Calculated properties

r2SCAN predicts that a 180° domain wall of (010) orientation in Hf₀.₅Zr₀.₅O₂ in its polar orthorhombic Pca2_1 structure (with the tetragonal pattern kept and the polar layers shifted by half a cell, cations ordered in planes that alternate along c, at +1% biaxial strain across the polar axis) (remark: not checked against measurements) has a wall energy of 280.8 mJ/m², a barrier for the whole wall to move one step (with oxygen staying in its cation tetrahedron) of 28.9 mJ/m² and a change in polarization across the wall (with oxygen staying in its cation tetrahedron) of 95.7 μC/cm².
ωB97X-D3(BJ) gives gaseous TaCl4(StBu)⁺ (doublet, cation of: (tert-butanethiolato)tetrachlorotantalum) a Hirshfeld charge on the Ta atom of 0.61 e, a least positive Hirshfeld charge on one Cl atom of -0.06 e, a most positive Hirshfeld charge on one Cl atom of 0.03 e, a Hirshfeld charge on the tert-butanethiolato ligand of 0.48 e, a Hirshfeld spin population on the Ta atom of 0.00 and a lowest Hirshfeld spin population on one Cl atom of 0.00.
PBEsol predicts that Heusler Cu₂TiAl (remark: not checked against measurements) has a Fermi surface area summed over both spins of 26.9 Å⁻², a mean Fermi velocity of 5.20 ×10⁵ m/s and a density of states at the Fermi level of 0.427 states/(eV atom).
r²SCAN+rVV10 predicts that Ru adatom on freestanding N-doped divacancy graphene with 4 N atoms substituted at the vacancy edge (at its final position after adsorption) (remark: this method missed its lab check) has a distance from the sheet's mid-plane of 0.30 Å.
r²SCAN+rVV10 gives the etch step (*Si)(*SiH)2SiH + HBr(g) → (*Si)(*SiH)SiHBr + *SiH2 (HBr breaking the Si-Si chain bond) on Si(110), with one H on each top Si atom (1.25 nm² cell) a change in the cell's outward dipole (at the transition state, from the surface before the step) of -0.68 e Å, a Hirshfeld charge of the reacting Br atom (at the transition state) of -0.28 e, a Hirshfeld charge of the reacting H atom (at the transition state) of -0.04 e and a change in the cell's outward dipole (with the products adsorbed, from the surface before the step) of -0.13 e Å.
CCSD(T)//ωB97X-D3(BJ) predicts that gaseous SeHMe (name: hydrido(methyl)selenium) (remark: not checked against measurements; not a one-electron transition, so may not be a spectrum's first strong band; the ion is at best metastable) has an anion vertical detachment energy (the anion is in loosely held pieces) of 2.04 eV.
transition-state theory on rev-vdW-DF2//r²SCAN+rVV10 gives the reaction [C4H7O2]* + MoCl5 → Cl* + [C4H7O2]MoCl4* at a full inhibitor layer of butanoic acid (bound by nPrCOOH + OH* → C4H7O2* + H2O; 4.5 per nm²), less one molecule per cell, on amorphous Al2O3 with 7.2 OH per nm² (1.11 nm² cell, gas at 10 Pa) (remark: not checked against measurements; an unconfirmed saddle; one patch of a glass that a learned potential made; the reference layer relaxed to a lower form; the slab has a lower form; with estimated vibrations) a log10 of the rate constant of the reaction from the adsorbed state in s⁻¹ (400 °C) of -1.1.
HSE06 ΔSCF on r²SCAN+rVV10 geometries gives a Cl atom (in Cl3HfOZn; bonded to Hf; one of 3 alike) of the adsorbed product of the step Zn-O-H* + HfCl4 → Zn-O-HfCl3* + HCl (earlier: ZnMe2 binds at O-H and loses Me as CH4, then H2O replaces the grafted group's Me with OH, releasing CH4) on OH-terminated α-cristobalite SiO₂(101) bearing 4.9 single Si–OH groups per square nanometer (adsorbate coverage of 0.61 per nm²) (remark: its lab check passed, but had no case like this; the product may have lower forms) a core-level Cl 2p3/2 binding energy (from the vacuum level of the adsorbate-free surface, calibrated to one measured line) of 205.09 eV.
transition-state theory on r²SCAN+rVV10 gives the reaction Hf(MeCp)2Me(OMe) → Hf(MeCp)2(OMe)* + Me* (Hf(MeCp)2Me(OMe) = methoxo(methyl)bis(methylcyclopentadienyl)hafnium) at a full inhibitor layer of acetic acid (bound by AcOH → C2H3O2* + ½ H2; 7.6 per nm²) on bare Ru(0001) (1.57 nm² cell, gas at 10 Pa) (remark: not checked against measurements; a surface atom is drawn up, over an unknown barrier; from a constrained structure, not a true saddle; with estimated vibrations) a log10 of the prefactor of the reaction from the adsorbed state in s⁻¹ (250 °C) of 10.4 and a log10 of the rate constant of the reaction from the adsorbed state in s⁻¹ (250 °C) of -41.2.
HSE06 on r²SCAN+rVV10 geometries predicts that a free-standing (-111) film of 3 cation layers cut from monoclinic (P21/c) HfO2 (with 4 × (O replaced by 2 F) on each face per 44 Å² cell) (remark: not checked against measurements; the k-mesh can miss a band edge) has an electron affinity (from the bulk band edge, mean of both faces) of 5.10 eV.
LAK on r²SCAN geometries gives an O atom (neighbours Zn at 1.94 Å (which has 4 O), In at 2.07 Å (5 O), Zn at 2.07 Å (5 O), In at 2.12 Å (5 O); 2.98 Å from the defect) at an O vacancy (charge +1; the missing O was bonded to 1 In and 2 Zn; nearest metals In at 2.0 Å, Zn at 2.0 Å, Zn at 2.5 Å, In at 3.4 Å and In at 3.4 Å) in amorphous In-Ga-Zn-O (In:Ga:Zn = 1:3:2) (remark: not checked against measurements; a learned potential made the glass; this form is never the stable one in HSE06) an isotropic ¹⁷O hyperfine coupling of -54.4 MHz, a principal ¹⁷O hyperfine value (smallest in size) of -44.3 MHz, a principal ¹⁷O hyperfine value (middle in size) of -44.7 MHz and a principal ¹⁷O hyperfine value (largest in size) of -74.3 MHz.
r²SCAN + T-matrix and Boltzmann transport predicts that an Y_C center in cubic diamond (carbon) (charge state -1, free-carrier scattering neglected, defect concentration 1 × 10²⁰ cm⁻³, T = 300 K, RTA) (remark: this method missed its lab check on dopants that give free carriers) has a phonon frequency (below which 50% of the heat is carried) of 11 THz and a phonon mean free path (below which 50% of the heat is carried) of 130 nm.
r²SCAN+rVV10 gives wurtzite AlN with 12.5% Be and 12.5% Si on the cation sublattice (no applied stress, one SQS realization with cell contents Al₃₆Be₆Si₆N₄₈) a mean Born effective charge of Al (perpendicular to c) of 2.55 e, a mean Born effective charge of Al (along c) of 2.72 e, a mean Born effective charge of Si (perpendicular to c) of 3.09 e, a mean Born effective charge of Si (along c) of 3.27 e, a mean Born effective charge of Be (perpendicular to c) of 1.79 e and a mean Born effective charge of Be (along c) of 1.84 e.
HSE06 gives Cl on O's site in wurtzite ZnO in P63mc (with the pure elements as reservoirs) (remark: not checked against measurements) a formation energy with Fermi level in mid gap of 0.82 eV, a most stable charge with Fermi level in mid gap of 1 e and a formation energy with Fermi level at valence band top (charge +1) of -0.45 eV.
PBEsol gives a V_Ni center in nickel in Fm3̄m (remark: the same calculation in RPBE missed its lab check) a relaxation volume of -3.8 Å³, a slope of the formation energy with tensile biaxial strain in the (111) plane of 76 meV/% and a slope of the formation energy with tensile strain under uniaxial stress along [100] of 15 meV/%.
r2SCAN predicts that an O atom (bonded to 3 Ga; 2.46 Å from the defect) at an O vacancy holding one H (charge +1; as H on metal; the missing O was bonded to 2 In and 2 Ga; nearest metals In at 2.2 Å, Ga at 2.4 Å, Ga at 2.4 Å, In at 2.8 Å and Ga at 3.4 Å) in amorphous In-Ga-O with In:Ga = 1:1 (remark: not checked against measurements; a learned potential made the glass; without the cell's charged background, about 0.2 eV higher per unit of positive charge; with the core hole its sign may differ) has an initial-state O 1s binding-energy shift (relative to its element's mean in the defect-free film) of 0.07 eV and an initial-state O 1s binding-energy shift (relative to the same atom without the defect) of -0.01 eV.
HISS gives oxygen vacancy near the a-Al₂O₃/a-In₃GaZn₂O₈ interface (at a depth of 0.6 Å in amorphous In₃GaZn₂O₈ from interface 2, with 1 Al, 1 Ga and 1 In nearest neighbors) (remark: one site in one model; a metastable level in HSE06; the glass itself may hold the carrier; the same calculation in HSE06 missed its lab check) a transition level above valence band of amorphous In3GaZn2O8 (+1/0) of 2.98 eV.
optB88-vdW//r²SCAN+rVV10 gives the reaction MoCp2H2 → C10H11Mo* + H* (by C-H scission, with further changes of bonds; MoCp2H2 = bis(cyclopentadienyl)dihydridomolybdenum) on bare C54-TiSi2(001) (1.57 nm² cell) (remark: r2SCAN+rVV10 missed its lab check on barriers; a higher saddle may lie on the way; the adsorbed molecule has a nearly broken bond; the slab has a lower form) an activation barrier (from the adsorbed state) of 0.42 eV.
transition-state theory with Eckart tunneling on PW6B95-D3(BJ)//ωB97X-D3(BJ) gives the gas-phase oxidative addition RhCp(CO) + CH3OH → RhH(CH3O)Cp(CO) (remark: the same calculation in ωB97M-V missed its lab check on rates; may be far slower at low pressure) a log10 of the rate constant in cm³ molecule⁻¹ s⁻¹ (100 °C, high-pressure limit) of -17.0, a log10 of the rate constant in cm³ molecule⁻¹ s⁻¹ (200 °C, high-pressure limit) of -16.6, a log10 of the rate constant in cm³ molecule⁻¹ s⁻¹ (300 °C, high-pressure limit) of -16.3 and a log10 of the rate constant in cm³ molecule⁻¹ s⁻¹ (400 °C, high-pressure limit) of -16.1.
r2SCAN gives the Σ21 (541)[-111] symmetric tilt grain boundary in CsCl-type IrAl (remark: not checked against measurements) a grain boundary energy of 1.313 J/m² and an excess volume per area of 0.35 Å.
HISS gives an O-vacancy defect with NH added, near the a-HfO₂/a-InGa₃Zn₂O₈ heterointerface (0.7 angstroms inside the InGa₃Zn₂O₈ (amorphous) from interface 1) (remark: one site in one model; a nearby site is lower; a lower state of another sort isn't counted; a lower structure may be missing; the passivant doesn't stay bonded at the defect; includes a wider rearrangement of the stack; not checked against measurements) a binding energy (positive if bound) relative to a free NH radical (Fermi level at the VBM of amorphous InGa3Zn2O8) of 7.51 eV and a binding energy (positive if bound) relative to a free NH radical (Fermi level at mid-gap of amorphous InGa3Zn2O8) of 3.70 eV.
B3LYP-D4/C-PCM with 12 explicit outer waters predicts that [Cu(CH₂N₅)₂(H₂O)₃] in aqueous solution (square pyramidal, doublet, ligand bound by 2 ring N; ligand, in any protonation state: 5-aminotetrazolate) has a mean bond length from Cu to the ligand's ring N of 1.976 Å, a mean bond length from Cu to water of 2.135 Å, a number of hydrogen bonds donated to the outer waters of 4 and a number of hydrogen bonds accepted from the outer waters of 6.
rev-vdW-DF2 gives the reaction HI* → H* + I* on Mo(321) (remark: the saddle is mainly another motion than the bond's breaking) a I-H distance in the transition state (breaking bond) of 1.71 Å, a magnitude of the transition state's imaginary frequency (rigid slab) of 21 cm-1, a net Bader charge on the adsorbate in the transition state of -0.07 e and a zero-point correction to the forward barrier of -0.01 eV.
ωB97M-V//ωB97X-D3(BJ) predicts that the appearance of Br⁺ from gaseous RuClBr₃ under electron impact (co-products: RuClBr₂ + 2 e⁻) (remark: not checked against measurements) has a thermochemical threshold energy at 0 K of 13.55 eV.
HSE06 on r²SCAN geometries gives an In atom (neighbours O at 2.15, 2.17, 2.18, 2.19 and 2.20 Å; nearest metal Ga at 3.06 Å; 4.1 Å from the defect) at an O vacancy (charge +1; the missing O was bonded to 1 In and 2 Ga; nearest metals In at 1.6 Å, Ga at 2.6 Å, Ga at 3.1 Å, Zn at 3.3 Å and Ga at 3.4 Å) in amorphous In-Ga-Zn-O (In:Ga:Zn = 1:4:1) (remark: a learned potential made the glass; this form is never the stable one in HSE06) a net s spin on the atom (in its PAW sphere) of 0.004 electrons, a net p spin on the atom (in its PAW sphere) of 0.000 electrons and a net d spin on the atom (in its PAW sphere) of 0.001 electrons.
r2SCAN predicts that an O atom (of a hydroxyl; neighbours Ga at 2.05 Å (which has 5 O), Ga at 2.09 Å (6 O), In at 2.38 Å (5 O); H at 0.969 Å; 0.97 Å from the defect) at interstitial H (charge -1; as a hydroxyl; nearest metals Ga at 2.3 Å, Ga at 2.4 Å, Ga at 2.5 Å, In at 2.5 Å and In at 2.8 Å) in amorphous In-Ga-Zn oxide (In:Ga:Zn = 2:3:1) (remark: such values missed their lab check; a learned potential made the glass; it may ionize in a larger cell; metals trap two of the electrons, and in HSE06 such forms are almost never as stable as charge +1) has a quadrupole coupling C_Q of ¹⁷O of -5.20 MHz and a field-gradient asymmetry η of 0.22.
PBEsol predicts that a Nb_Ge center in zinc-blende GeSi (ordered supercell, defect charge +1, Nb displaced from the lattice site after relaxation) (remark: from a small supercell, whose images affect the defect strongly) has an on-site force constant of Nb (softest direction) of 7.5 eV/Å², an on-site force constant of Nb (intermediate direction) of 16.6 eV/Å² and an on-site force constant of Nb (stiffest direction) of 16.6 eV/Å².
HSE06 on r²SCAN geometries predicts that an O atom (bonded to 2 In and 2 Zn; 3.95 Å from the defect) at interstitial H (charge +1; as a hydroxyl; nearest metals In at 2.6 Å, In at 2.7 Å, In at 2.7 Å, In at 2.8 Å and In at 3.0 Å) in amorphous In-Zn-O with In:Zn = 5:1 (remark: such values missed their lab check; a learned potential made the glass; the sign means little, as η is near 1) has a quadrupole coupling C_Q of ¹⁷O of -1.88 MHz.
RPBE predicts that interstitial N at the Σ5 (210)[001] symmetric tilt grain boundary in L12 Al₃Sc (1 solute atom per 1.12 nm²) (remark: not checked against measurements) has a segregation energy from an interstitial site in bulk Al3Sc (negative if bound) (most stable site) of -0.70 eV.
LAK on r²SCAN geometries gives a Ga atom (bonded to 4 O; 3.88 Å from the defect) at interstitial H (charge -1; as a hydroxyl; nearest metals Zn at 2.4 Å, Zn at 2.4 Å, In at 2.5 Å, Ga at 2.6 Å and In at 2.6 Å) in amorphous InGaZnO4 (cooled at 270 K/ps) (remark: such values missed their lab check; a learned potential made the glass; metals trap two of the electrons, and in HSE06 such forms are almost never as stable as charge +1) a quadrupole coupling C_Q of ⁷¹Ga of -22.6 MHz.
harmonic transition-state theory on rev-vdW-DF2 predicts that the reaction NO* → N* + O* on Al/Rh-terminated RhAl(110) (remark: this method missed its lab check on barriers) has a log10 of the forward rate constant in s⁻¹ (200 °C) of 7.8, a log10 of the forward rate constant in s⁻¹ (300 °C) of 8.5, a log10 of the forward rate constant in s⁻¹ (400 °C) of 9.1 and a log10 of the backward rate constant in s⁻¹ (300 °C, per site at unit coverages) of -9.9.
r²SCAN-D4//ωB97X-D3(BJ) gives the gas-phase reaction SiCl₄ + N₂H₄ → SiCl₃NHNH₂ + HCl a reaction enthalpy at 298 K of 11.1 kJ/mol.